Computed values

* MoPt2-type WPt$_{2}$: rev-vdW-DF2 volume 15.3 Å³/atom
* trigonal Ca$_{2}$GeSe$_{3}$ (P$\bar{3}$m1): DFT-PBEsol elastic Debye temperature 323.4 K
* orthorhombic CN$_{6}$O (Pnma), at 2 GPa: r²SCAN+D3(BJ) (remark: without LO-TO splitting) highest zone-center phonon frequency 2294 cm-1
* monoclinic Sr$_{2}$ThAg$_{2}$S$_{5}$ (C2/m): DFT-HSE06 (remark: without LO-TO splitting) highest zone-center phonon frequency 299 cm-1